We ran RPA@r2SCAN on rhombohedral InYH6 (No. 166) and found that its ΔHf is 0.17 eV atom⁻¹.
When orthorhombic Fe2MnMo3W3Nb3 (No. 44) is calculated with SevenNet-0 (machine-learned potential), the ΔHf is -0.03 eV atom⁻¹.
When tetragonal PbTaTi2 (No. 123) is calculated with DFT (LDA), the ΔHf is -0.13 eV atom⁻¹.
When Ba2CN2Cl2 (C2/m) is calculated with DFT (r2SCAN), the ΔHf is -1.85 eV atom⁻¹.